## bare tetragonal W2N(001), of the β-Mo2N type, RuO4 adsorbed, 1.46 nm² cell
rev-vdW-DF2//r2SCAN+rVV10 results
remark: not checked against measurements; its electronic state is in doubt; the slab has a lower form
non-dissociative adsorption energy (negative if bound): -10.11 eV

## elementary step SiN(CH3)2* → N(CH3)2* + Si* on the Ni-terminated (100) surface of δ-Ni2Si (axes b < a < c)
r2SCAN+rVV10//rev-vdW-DF2 results
remark: the same calculation in rev-vdW-DF2 missed its lab check
forward activation barrier from the adsorbed reactant: 0.92 eV

## TiNBr3* → TiNBr2* + Br* on N/Ti-terminated TiN(100)
r2SCAN+rVV10//rev-vdW-DF2 results
remark: the same calculation in rev-vdW-DF2 missed its lab check
forward activation barrier from the adsorbed reactant: 0.52 eV

## amorphous HfO2 with 6.7 OH per nm², after replacing 3.3 OH per nm² by F, 1.20 nm² cell
r2SCAN+rVV10 results
remark: a rebuilt layer, which a real surface needn't reach; one patch of a glass that a learned potential made
mean Bader charge of added F bonded to 1 Hf: -0.74 e
d(F-Hf), mean for added F bonded to 1 Hf: 1.946 angstrom

## CrH(g) + e⁻ → Cr(g) + H⁻(g)
PBE0-D3(BJ)//ωB97X-D3(BJ) results
remark: not checked against measurements
minimum energy thermochemically required for the reaction at 0 K: 1.48 eV

## a-GaZnO (Ga:Zn = 1:1), O atom (of a hydroxyl; neighbours Ga at 1.85 Å (which has 4 O), Ga at 1.88 Å (4 O); H at 1.028 Å; 1.03 Å from the defect) at interstitial H (charge +1; as a hydroxyl; nearest metals Ga at 2.4 Å, Ga at 2.5 Å, Ga at 2.5 Å, Zn at 2.6 Å and Zn at 2.7 Å)
HSE06 on r2SCAN geometries results
remark: such values missed their lab check; a learned potential made the glass
C_Q(¹⁷O): 6.65 MHz
electric field gradient asymmetry parameter: 0.23

## aqueous conversion of [Co(C5H7O2)(H2O)4]⁺ (octahedral, quartet, ligand bound by 2 carbonyl O) to [Co(C5H7O2)(H2O)3]⁺ (trigonal bipyramidal, quartet, ligand bound by 2 carbonyl O), balanced by liquid water; ligand, in any protonation state: acetylacetonate
PBE0-D3(BJ)/SMD//B3LYP-D4 with no outer waters results
remark: not checked against measurements
standard ΔG at 25 °C: 6.9 kJ/mol

## substitutional Ir at the Ti site 1.0 Å below the Si-terminated C54-TiSi2(111) surface, unit cell with a < b < c
rev-vdW-DF2 results
remark: this method missed its lab check on pure metals; the clean surface is partly reconstructed
substitutional energy of Ir at the Ti site (μ_Ir and μ_Ti from the pure solids): -0.04 eV
energy of the impurity at this site relative to the same kind of site 4.7 Å deep (negative means more stable here): -1.06 eV